Computed values

AlH(CH3)/NiAl(100) (Al-terminated) by RPBE//rev-vdW-DF2 (remark: the same calculation in rev-vdW-DF2 missed its lab check) → formation energy relative to Al(s) and CH4(g) -0.52 eV